According to r²SCAN, bromine at the germanium position in tetragonal GeSi3 in P-4m2, No. 115 (an ordered alloy) has a nearest-neighbour Br–Si distance, charge state 0 of 2.56 Å and a displacement of Br from the lattice site in charge state 0 of 0.48 Å.